Computed values

When the (110) surface of RuNi3Al4 [P4/mmm] (6.2 Å film) is calculated with PBEsol, the calculated band gap Eg is 0.00 eV. When the (010) surface of Ca2CdAsBi [Cmc21] (8.1 Å film) is calculated with HSE06, the calculated band gap Eg is 1.06 eV. When a (001) slab of RhTi3 [Cmcm] (13.1 Å film) is calculated with PBEsol+DMFT, the calculated band gap Eg is 0.00 eV. We ran PBEsol on Ga4Cu2VZr [P4mm] and found that its calculated band gap Eg is 0.00 eV.